GGA-PBEsol run on Bi2Ru2O7 (Fd-3m, No. 227) finished: bulk modulus B_0 = 194 GPa
r²SCAN run on HoCo2Si2 (I4/mmm, No. 139) finished: bulk modulus B_0 = 162 GPa
LDA run on In5Bi3 (I4/mcm, No. 140) finished: bulk modulus B_0 = 52 GPa
r²SCAN run on LuZnGaO4 (R3m, No. 160) finished: bulk modulus B_0 = 175 GPa
r²SCAN+rVV10 run on Gd2Ni3Si (R-3m) finished: bulk modulus B_0 = 129 GPa
r²SCAN+rVV10 run on BaVN2 (Cmce, No. 64) finished: bulk modulus B_0 = 99 GPa
r²SCAN+U run on YZn15V16O48 (P1, No. 1) finished: bulk modulus B_0 = 139 GPa
LDA run on InHf3N2 (P63/mmc, No. 194) finished: bulk modulus B_0 = 197 GPa
r²SCAN+rVV10 run on CsBi2Br7 (P-1, No. 2) finished: bulk modulus B_0 = 16 GPa
r²SCAN run on MnCo2Ga3 (P4/mmm) finished: bulk modulus B_0 = 129 GPa
r²SCAN run on BaPt(AsO4)2 (C2/m, No. 12) finished: bulk modulus B_0 = 65 GPa
r²SCAN run on HoCoGe (Pnma) finished: bulk modulus B_0 = 86 GPa